Simulation summary

trigonal LaBiGa$_{2}$O$_{6}$ (#164) by PBE -> formation enthalpy -2.02 eV per atom
TiMoN2 (Cc) by PET-OMat-S (machine-learned potential) -> formation enthalpy -1.01 eV per atom
hexagonal LuW$_{6}$Sn$_{6}$ (#191) by PBE (remark: doubtful: it includes the strain energy of another functional's geometry) -> formation enthalpy 0.21 eV per atom
InGaAl₆N₈ (Pm, monoclinic) by PBEsol -> formation enthalpy -1.18 eV per atom
Rb4SnS4 (P-43m) by r²SCAN (remark: doubtful: it includes the strain energy of another functional's geometry) -> formation enthalpy -1.16 eV per atom
monoclinic Sn$_{3}$SiSe$_{8}$ (#12) by PBEsol -> formation enthalpy -0.17 eV per atom
PbGeSTe (Pmmn) by PBE -> formation enthalpy -0.27 eV per atom
rhombohedral Hf$_{2}$GeSn (#160) by r²SCAN -> formation enthalpy 0.04 eV per atom
orthorhombic TaNbAs$_{2}$ (#25) by PBEsol -> formation enthalpy -0.67 eV per atom
Si4Sb3Br3 (P21/m) by rev-vdW-DF2 -> formation enthalpy -0.03 eV per atom
cubic MgLiBi (#216) by PBEsol+SOC -> formation enthalpy -0.28 eV per atom
trigonal LiSrLaTi$_{3}$O$_{9}$ (#156) by PBEsol (remark: doubtful: it includes the strain energy of another functional's geometry) -> formation enthalpy -3.28 eV per atom
CaGa2H2 (P-3m1) by optB88-vdW (remark: doubtful: it includes the strain energy of another functional's geometry) -> formation enthalpy -0.40 eV per atom
monoclinic SrNiAlO$_{4}$ (#5) by PBE+U -> formation enthalpy -2.48 eV per atom
cubic PbSrTi$_{2}$O$_{6}$ (#225) by PBEsol -> formation enthalpy -2.83 eV per atom
BaFe2HfO6 (R3) by PBE (remark: doubtful: it includes the strain energy of another functional's geometry) -> formation enthalpy -2.18 eV per atom